Computed values

* Fe2SSe in P4mm, no. 99: optB88-vdW density of electronic states g(E) within roughly 0.4 eV on either side of the Fermi level 0.708 states/eV per atom
* Au in C2/m, no. 12, (110) surface plane, 9.9 Å film: r2SCAN density of electronic states g(E) within roughly 0.4 eV on either side of the Fermi level 0.281 states/eV per atom
* In3Te4 in R-3m, no. 166, Re substitutional on In (site 2 of 2), 1 in 12: rVV10 (remark: doubtful: the cell isn't fully relaxed) density of electronic states g(E) within roughly 0.4 eV on either side of the Fermi level 0.426 states/eV per atom
* hcp Al in P63/mmc: LDA density of electronic states g(E) within roughly 0.4 eV on either side of the Fermi level 0.422 states/eV per atom